[r2SCAN+rVV10] rhombohedral Sb3ScSe6 (#166), -0.5% biaxial strain in the (0001) plane: volume = 26.4 Å³/atom